First-principles data

r2SCAN predicts that rock-salt SrS in Fm-3m (+1.6% uniaxial strain along [111], other dimensions held) has an average nearest-neighbour interatomic distance of 3.039 Å, a smallest first-neighbour distance of sulfur of 3.039 Å and a longest S–X distance (X = first-shell neighbor) of 3.039 Å.
r2SCAN+SOC gives TiHf₂ in Cmmm an E_form of 0.15 eV per atom.
r2SCAN+SOC gives Nb₅Fe in P4/mmm a magnetization M of 0.10 Bohr magnetons per atom.
LAK predicts that Sc₂NbVO₇ in Cm has a magnetization M of 0.18 Bohr magnetons per atom.
PBEsol gives Ca₂AuZn₂ in Immm a volume per atom of 21.8 A^3/atom.
PET-OMat-S (machine-learned potential) predicts that LaPtGe3 in I4mm has a compression modulus of 91 GPa.
r2SCAN predicts that NaF₃ in R-3m (remark: doubtful) has a reciprocal of the direction-averaged inverse hole effective mass of 4.247 m0.
PBEsol+DMFT predicts that TaFePtPd in I-4m2 (biaxially strained by +2% in the (001) plane) has a computed electronic band gap of 0.00 eV.
r2SCAN gives TlSbTe₂ in R3m an E_form of -0.24 eV per atom.
SCAN+rVV10 gives HfTi2S2Se4 in P3m1 (remark: doubtful: it includes the strain energy of another functional's geometry) an E_form of -1.44 eV per atom.
r2SCAN+rVV10 gives ScPtNiIn in I-4m2 a volume per atom of 16.2 A^3/atom.
HSE06 gives ZnIn₂ZrN₄ in I-4 (in the unit cell of ZnSc₂ZrN₄) a lowest zone-centre optic mode frequency (negative when imaginary) of 135.1 cm⁻¹.